Q: What does r²SCAN+rVV10 with HSE06 band edges give for C2/m Nb6C5(110) on Fm-3m SrF2(111) (remark: this method failed a lab check: a barrier's change between two metals on one substrate)?
A: The electron barrier is 2.13 eV and the hole barrier is 6.94 eV.

Task: estimate the r²SCAN+rVV10 with HSE06 band edges result for P-3m1 SnS2(0001) on R-3m B6O(0001).
Answer: valence offset (film less substrate) 1.06 eV and conduction offset (film less substrate) 0.543 eV

Q: What does r²SCAN+rVV10 with HSE06's edges give for η-Hf3N2 in R-3m, rhombohedral (partner: GaN(10-10))?
A: The Schottky barrier for electrons against GaN(10−10) by r2SCAN+rVV10 with HSE06's edges is 1.43 eV and the Schottky barrier for holes against GaN(10−10) by r2SCAN+rVV10 with HSE06's edges is 1.82 eV.

Task: estimate the DFT (r2SCAN) result for the BaSi/amorphous HfO2 interface (remark: a learned potential made the glass; this method failed a lab check: effective work function on HfO₂).
Answer: effective work function 3.33 eV

Q: What does r²SCAN+rVV10 give for the B2 TbZn(110)/cubic CaSe(100) interface (remark: this method failed a lab check: work of separation)?
A: The work of separation is 0.793 J/m².

Q: What does r²SCAN+rVV10 give for the cubic TmMg(110)/orthorhombic AlGaN2(100) [wurtzite (11-20)] interface, coincidence cell 3?
A: The shortest distance across is 2.17 Å and the interface dipole is -0.421 eV.

Q: What does r²SCAN with hybrid band edges give for amorphous Al0.5Ba0.5O0.76N0.33 on GaN (remark: a learned potential made the glass; this method failed a lab check: barrier for electrons)?
A: The electron barrier is 1.02 eV.

Task: estimate the HSE06 + SOC result for In0.75Ga0.25As0.5625P0.4375/In0.3125Al0.6875As0.9375P0.0625 on InP(001).
Answer: electron barrier from the first layer into the second 0.720 eV, hole barrier from the first layer into the second 0.117 eV, calculated first layer's gap 0.894 eV and calculated second layer's gap 1.73 eV

Q: What does r²SCAN+rVV10 give for the face-centered cubic Pd(100)/orthorhombic AlGaN2(010) [wurtzite (10-10)] interface (remark: this method failed a lab check: work of separation)?
A: The work of separation is 2.78 J/m².

Task: estimate the r²SCAN+rVV10 result for the rutile-type IrO2(110)/orthorhombic CaSc2O4(001) interface (remark: this method failed a lab check: work of separation).
Answer: work of separation 1.32 J/m²

Q: What does DFT (r2SCAN) give for amorphous Al0.9Si0.1N1.03 in contact with 4H-SiC (remark: a learned potential made the glass)?
A: The insulator density is 2.95 g/cm³ and the insulator's optical permittivity is 4.29.

Q: What does r²SCAN+rVV10 give for the cubic ZnS(100)/monoclinic La2Si2O7(011) interface, coincidence cell 2?
A: The work of separation is 1.28 J/m², the shortest distance across is 1.97 Å and the interface dipole is 3.23 eV.

Task: estimate the r²SCAN with HSE06 band edges result for the Pt/Ge(110) interface.
Answer: electron barrier 0.622 eV and hole barrier 0.0304 eV
When Pt on Ge is measured, the Schottky barrier for electrons is 0.58 eV (n-type, I-V).

Task: estimate the DFT (r2SCAN) result for the (100) surface of MgIn2SnN4 in Pmn21.
Answer: surface energy 1.65 J/m²

Q: What does r²SCAN+rVV10 give for the cubic NaF(100)/cubic Mg2Sn(111) interface, coincidence cell 3?
A: The work of separation is 0.443 J/m², the shortest distance across is 2.04 Å and the interface dipole is -1.70 eV.

Task: estimate the r²SCAN+rVV10 with HSE06 band edges result for a trigonal HfS2(0001)/trigonal HfSe2(0001) stack.
Answer: valence offset (film less substrate) -1.09 eV and conduction offset (film less substrate) -0.245 eV